| formula | symmetry | theory | linear dichroism at the S 1s absorption edge [Mb] | energy of the first S K-edge peak below the conduction band minimum (BSE) [eV] |
|---|---|---|---|---|
| erbium silver sulfide ErAgS2 | I41md | BSE on r2SCAN | 0.10 | -1.1 |
| GeSeS | I212121 | BSE on r2SCAN | 0.21 | 0.9 |
| Y3CuSiS7 | P63 | BSE on r2SCAN | 0.02 | -2.1 |
| β-Na2S2 | P63/mmc | BSE on r2SCAN | 1.08 | 2.6 |
| GaPSe2S2 | P222 | BSE on r2SCAN | 0.56 | 1.8 |
| erbium cadmium sulfide Er4CdS7 | Cm | BSE on r2SCAN | 0.15 | -2.9 |
| Ag2HgSI2 | Cmc21 | BSE on r2SCAN | 0.70 | 0.8 |
| Cu2GaBS4 | I-4 | BSE on r2SCAN | 0.10 | 0.6 |
| monoclinic Ga2S3 | Cc | BSE on r2SCAN | 0.24 | 0.7 |
| bismuth indium sulfide BiIn3S4 | Cc | BSE on r2SCAN | 0.09 | -0.6 |
| holmium magnesium sulfide Ho4MgS7 | Cm | BSE on r2SCAN | 0.07 | -7.2 |
| ordered AgGa0.5Al0.5S2 | I-4 | BSE on r2SCAN | 0.05 | -1.5 |